Simulation summary

A surface Mg atom (bonded to 5 O, and to O of the adsorbate; 0.1 Å above the adsorbate-free surface's top heavy atom; one of 2 alike) beside intact adsorbed CO2 on clean MgO(100) slab (coverage 0.71 per nm²) was studied in r²SCAN+rVV10, where its shortest Mg–O bond equals 2.02 Å, its longest Mg–O bond equals 2.23 Å and its Mg–O(ads) bond length equals 2.14 Å.